Simulation summary

PBEsol predicts that Se4 Sr1 Y2 (space group P2/m, #10) has a heat of formation of -1.94 eV per atom.